Simulation summary

## In5Al3As2Sb6 [Pm], Se substituting for Sb (site 1 of 6), 1 in 12
GGA-PBEsol results
remark: doubtful
ΔE_sub: -0.37 eV

## (11-20)-oriented trigonal BaIrGaO6 surface [P312], film thickness 10.4 Å
MACE-MPA-0 (machine-learned potential) results
surface formation energy: 0.57 J/m^2

## tetragonal Nb5Ir4Zn [P4/mmm], neutral V_Nb (site 1 of 3), 40-atom cell, chemical potentials of the pure elements
BEEF-vdW results
remark: doubtful: it includes the strain energy of another functional's geometry
defect formation energy: 2.14 eV

## (11-20)-oriented rhombohedral YScCS surface [R3m], film thickness 7.1 Å
HSE06 results
remark: doubtful: it includes the strain energy of another functional's geometry
surface formation energy: 1.61 J/m^2

## orthorhombic CoPt5 [Cmmm]
r²SCAN results
cell volume per atom: 14.8 Å3/atom

## (100)-oriented tetragonal Rh3Sn surface [I4/mmm], film thickness 4.0 Å
r²SCAN+rVV10 results
DOS within ~0.2 eV of EF: 1.500 states/eV per atom

## (100)-oriented monoclinic FePtNi surface [C2], film thickness 8.5 Å
HSE03 results
work function: 4.72 eV

## monoclinic Hg2AlGa3Se4Te4 [C2]
GAM results
electron effective mass m*: 0.13 m_0

## NiRhF6 [R-3], Mg substituting for Ni, 1 in 4
r²SCAN+rVV10 results
cell spin magnetic moment: 10 Bohr magnetons
maximum spin magnetic moment on a single atom: 1.807 Bohr magnetons

## (101)-oriented tetragonal Ta5Rh4Pd surface [P4/mmm], film thickness 11.2 Å
vdW-DF3-opt2 results
remark: doubtful: it includes the strain energy of another functional's geometry
surface formation energy: 2.88 J/m^2

## (010)-oriented orthorhombic Nb8Ge surface [Fmmm], film thickness 9.7 Å
HSE06 results
computed band gap: 0.00 eV

## TlHBr2 [I4/mcm], (100) surface, 11.0 Å film
HSE06 results
computed band gap: 3.62 eV